DFT results

[rVV10] PdSeO₃ (space group P2₁/m), (001) biaxial strain, ε = -2.4%: lowest optical phonon at the zone centre (negative if imaginary) = 95.07 cm⁻¹
[EAM (force field)] A15 Ta3Au (space group Pm-3n), +0.5% uniaxial strain along [001]: energy relative to the unstrained cell = 0.318 meV/atom, uniaxial stress, positive in tension = 1.074 GPa